Calculated properties

crystal, space group, system, functional, density of states within about 0.4 eV of the Fermi level [states/eV per atom]
orthorhombic Ce2IrPtSi2, Imm2, "m/n superlattice, m = 1, n = 1", HSE12s, 0.715